First-principles data

According to r2SCAN+D3(BJ), tetragonal zinc telluride [P42/mnm] (+4.5% shear, axes [110] and [001]) has a median photon energy of the optical transitions of 4.788 eV, a strain energy E_s of 3.762 meV atom⁻¹ and a shear component of the stress tensor of 0.891 GPa.
According to rev-vdW-DF2, tetragonal CFN [I4mm] (pressurized to 2 GPa) has a median photon energy of the optical transitions of 8.759 eV.
At the r2SCAN level, Sb2Te3 [I41md] (remark: doubtful: it relaxed to a cell whose proportions differ from the given one's by over 8%) shows a median photon energy of the optical transitions of 2.651 eV.
At the PBEsol level, tetragonal TiLi2Ag2S4 [I-42m] (+1% uniaxial strain parallel to [001]) shows a median photon energy of the optical transitions of 4.052 eV, a strain energy E_s of 0.174 meV atom⁻¹ and a σ (uniaxial, tension positive) of 0.326 GPa.
At the rVV10 level, monoclinic C4Te6 [P21/c] shows a median photon energy of the optical transitions of 2.127 eV.
At the HSE06 level, SrTiO3 [Imma] shows a median photon energy of the optical transitions of 7.779 eV.
At the HSE12 level, monoclinic NbAlSc2O7 [C2/m] (100% unlike-species pairs, C2/m ordering) shows a median photon energy of the optical transitions of 10.31 eV.
According to r2SCAN, monoclinic ZnInI3 [C2/m] has a median photon energy of the optical transitions of 5.481 eV.
At the TM level, K3SF [Pm-3m] shows a median photon energy of the optical transitions of 5.867 eV.
According to LAK, cubic lithium orthoarsenate [P-43n] (ε_biax = +3% in the (001) plane, all other strains zero) has a median photon energy of the optical transitions of 11.17 eV.
At the mBJ level, tetragonal CdAgCsSe2 [I-4m2] (at the lattice parameters of CsAgCdTe2) shows a median photon energy of the optical transitions of 5.845 eV.
At the r2SCAN level, cubic ordered ZrAuAl0.25Ga0.75 [P-43m] (+2% uniaxial strain parallel to [001]) shows a median photon energy of the optical transitions of 2.655 eV, a strain energy E_s of 2.647 meV atom⁻¹ and a σ (uniaxial, tension positive) of 2.119 GPa.
According to HLE17, RuO4 [C2/c] (at 1.5 GPa) has a median photon energy of the optical transitions of 3.949 eV.
According to r2SCAN, beta-silver gallate (+3.6% shear, axes [001] and [010]) has a median photon energy of the optical transitions of 6.699 eV, a strain energy E_s of 1.195 meV atom⁻¹ and a shear component of the stress tensor of 0.789 GPa.
According to HSE06+BSE, monoclinic MgCa2O2I2 [C2/m] has a median photon energy of the optical transitions of 6.307 eV.
According to vdW-DF2, tetragonal MgCa2Si2S7 [P-421m] has a median photon energy of the optical transitions of 6.507 eV.
At the r2SCAN level, trigonal ordered In0.5Sc0.5BN2 [P3m1] (at the lattice parameters of InAlB2N4) shows a median photon energy of the optical transitions of 7.423 eV.
According to r2SCAN, monoclinic ordered AgCNTe0.75S0.25 [Pm] (ε_biax = +3% in the (001) plane) has a median photon energy of the optical transitions of 5.621 eV.
According to r2SCAN, tetragonal ordered Mg0.2Cd0.4Zn0.4O [I-4m2] (ε_biax = +1.6% in the (001) plane) has a median photon energy of the optical transitions of 6.328 eV, a strain energy E_s of 1.420 meV atom⁻¹ and a mean biaxial stress (tension positive) of 1.067 GPa.
At the HSE06+BSE level, trigonal BeHgMg2Te4 [P3m1] shows a median photon energy of the optical transitions of 4.450 eV.
According to HSE06+BSE, tetragonal bismuth orthoarsenate [I41/amd] has a median photon energy of the optical transitions of 6.822 eV.
At the G0W0+BSE level, Sn3CdS4 [P-43m] shows a median photon energy of the optical transitions of 4.173 eV.
At the PBEsol level, rhombohedral InNa5F8 [R-3m] (initial space group R-3m) shows a median photon energy of the optical transitions of 12.73 eV.
According to PBEsol, monoclinic ordered RbNaAgSb0.5P0.5 [Pm] has a median photon energy of the optical transitions of 2.835 eV.